DFT results

We ran r2SCAN+rVV10 on the ligand transfer F* + AlCl(CH3)2 → Cl* + AlF(CH3)2, which hands Cl to a top Sn atom (originally bonded to 6 F) on SnF4(001) (1.65 nm² cell) and found that its Bader charge of the reacting Sn atom at the transition state is 2.71 e, its Bader charge of the reacting F atom at the transition state is -0.80 e, its Bader charge of the reacting Al atom at the transition state is 2.40 e and its Bader charge of the reacting Cl atom at the transition state is -0.52 e.